First-principles data

Within r2SCAN meta-GGA, an O atom (bonded to 1 In, 1 Ga and 1 Zn; to 2 In and 1 Ga without the defect; 1.79 Å from the defect) at an O vacancy (charge +2; the missing O was bonded to 2 Ga and 1 Zn; nearest metals Zn at 1.9 Å, Ga at 2.1 Å, Ga at 2.7 Å, In at 3.6 Å and Ga at 3.8 Å) in a-InGaZnO<sub>4</sub> (remark: such values missed their lab check; a learned potential made the glass; includes a lasting rearrangement of the glass) is found to have a ¹⁷O C_Q of 5.67 MHz and a η (EFG) of 0.29.